Simulation summary

an Rh monomer on Rh(111) (unreacted with the surface) was studied in r2SCAN+rVV10 (remark: this method missed its lab check; the slab's magnetism may be an artefact), where its E$_{bind}$ vs. free atom (> 0 if bound) equals 4.17 eV. a single Mo adatom on bare WC(0001), ending in W (unreacted with the surface) was studied in r2SCAN+rVV10 (remark: this method missed its lab check), where its E$_{bind}$ vs. free atom (> 0 if bound) equals 4.57 eV. an isolated W adatom on a 1T-PtSe$_{2}$ monolayer (including any reaction with the surface) was studied in PBEsol (remark: the same calculation in r2SCAN+rVV10 missed its lab check; includes a reaction with the surface), where its E$_{bind}$ vs. free atom (> 0 if bound) equals 7.19 eV. a single Mo adatom on hydroxylated monoclinic HfO2(-111), with 2.3 terminal OH and 2.3 bridging OH per nm² (unreacted with the surface) was studied in PBEsol (remark: the same calculation in r2SCAN+rVV10 missed its lab check), where its E$_{bind}$ vs. free atom (> 0 if bound) equals 2.00 eV. Within PBEsol, a single Nb adatom on a MoS$_{2}$ monolayer (unreacted with the surface) (remark: the same calculation in r2SCAN+rVV10 missed its lab check; the program warned about an electronic state) is found to have an E$_{bind}$ vs. free atom (> 0 if bound) of 3.19 eV. Within PBEsol, a lone copper adatom on the bare ($\bar{1}$11) facet of monoclinic-phase ZrO$_{2}$ (unreacted with the surface) (remark: the same calculation in r2SCAN+rVV10 missed its lab check) is found to have an E$_{bind}$ vs. free atom (> 0 if bound) of 1.44 eV. Within PBEsol, a single Cu adatom on Si(100)-(2×1), with one NH2 and one H on each dimer, and every NH2 on the same side of the row (unreacted with the surface) (remark: the same calculation in r2SCAN+rVV10 missed its lab check; an atom lies within the surface) is found to have an E$_{bind}$ vs. free atom (> 0 if bound) of 2.61 eV. a single Cu adatom on α-cristobalite SiO2(101) with 4.9 Cl per nm² (unreacted with the surface) was studied in rev-vdW-DF2 (remark: the same calculation in r2SCAN+rVV10 missed its lab check), where its E$_{bind}$ vs. free atom (> 0 if bound) equals 0.19 eV. Ta_1 on clean MgO(100) (unreacted with the surface) was studied in PBEsol (remark: the same calculation in r2SCAN+rVV10 missed its lab check), where its E$_{bind}$ vs. free atom (> 0 if bound) equals 2.21 eV. a single Ni adatom on TiN(111), with a full layer of O in the places of the next N (unreacted with the surface) was studied in r2SCAN+rVV10 (remark: this method missed its lab check; an idealized termination), where its E$_{bind}$ vs. free atom (> 0 if bound) equals 2.52 eV. a single Cu adatom on Mo(110) (unreacted with the surface) was studied in r2SCAN+rVV10 (remark: this method missed its lab check), where its E$_{bind}$ vs. free atom (> 0 if bound) equals 3.75 eV. a single Cu adatom on β-Si3N4(0001) with 6.0 Si-H and 6.0 NH per nm² (unreacted with the surface) was studied in HSE06+D3(BJ)//r2SCAN+rVV10 (remark: the same calculation in r2SCAN+rVV10 missed its lab check), where its E$_{bind}$ vs. free atom (> 0 if bound) equals 0.60 eV. Within r2SCAN+rVV10, a single Au adatom on bare Ge(100), with buckled dimers (p(2×2)) (unreacted with the surface) (remark: this method missed its lab check; may include a change of the surface itself) is found to have an E$_{bind}$ vs. free atom (> 0 if bound) of 3.13 eV. Within PBEsol, W_1 on clean RuO$_{2}$(110) (including any reaction with the surface) (remark: the same calculation in r2SCAN+rVV10 missed its lab check; it reacts with the surface, and a lower structure may well be missing; the slab's magnetism may be an artefact) is found to have an E$_{bind}$ vs. free atom (> 0 if bound) of 10.17 eV. Within PBEsol, a single Ir adatom on hydroxylated α-Al2O3(0001), with 15.3 bridging OH per nm² (unreacted with the surface) (remark: the same calculation in r2SCAN+rVV10 missed its lab check) is found to have an E$_{bind}$ vs. free atom (> 0 if bound) of 1.75 eV. a single Ru adatom on bare GaAs(110) (including any reaction with the surface) was studied in HSE06+D3(BJ)//r2SCAN+rVV10 (remark: the same calculation in r2SCAN+rVV10 missed its lab check; it reacts with the surface, and a lower structure may well be missing), where its E$_{bind}$ vs. free atom (> 0 if bound) equals 3.80 eV. Within r2SCAN+rVV10, a copper adatom on platinum (111) (unreacted with the surface) (remark: this method missed its lab check; the program warned about an electronic state) is found to have an E$_{bind}$ vs. free atom (> 0 if bound) of 3.73 eV. Within r2SCAN+rVV10, a single In adatom on monolayer h-BN (unreacted with the surface) (remark: this method missed its lab check) is found to have an E$_{bind}$ vs. free atom (> 0 if bound) of 0.32 eV. Ir_1 on clean RuAl(110) (unreacted with the surface) was studied in PBEsol (remark: the same calculation in r2SCAN+rVV10 missed its lab check), where its E$_{bind}$ vs. free atom (> 0 if bound) equals 6.89 eV. an aluminum adatom on silver (111) (unreacted with the surface) was studied in PBEsol (remark: the same calculation in r2SCAN+rVV10 missed its lab check), where its E$_{bind}$ vs. free atom (> 0 if bound) equals 2.90 eV. a single Ir adatom on bare rutile TiO2(110) (unreacted with the surface) was studied in HSE06+D3(BJ)//r2SCAN+rVV10 (remark: the same calculation in r2SCAN+rVV10 missed its lab check; depends on the slab's thickness), where its E$_{bind}$ vs. free atom (> 0 if bound) equals 2.42 eV. an individual ruthenium atom on otherwise adsorbate-free NiSi(010) (Pnma indexing, smallest lattice constant b) (including any reaction with the surface) was studied in r2SCAN+rVV10 (remark: this method missed its lab check; it reacts with the surface, and a lower structure may well be missing; the thin slab distorts; the surface is metastable, as it has a lower form), where its E$_{bind}$ vs. free atom (> 0 if bound) equals 7.02 eV. a tungsten adatom on copper (111) (unreacted with the surface) was studied in r2SCAN+rVV10 (remark: this method missed its lab check), where its E$_{bind}$ vs. free atom (> 0 if bound) equals 3.14 eV. Within rev-vdW-DF2, a single Au adatom on bare wurtzite ZnO(10-10) (unreacted with the surface) (remark: the same calculation in r2SCAN+rVV10 missed its lab check) is found to have an E$_{bind}$ vs. free atom (> 0 if bound) of 1.47 eV.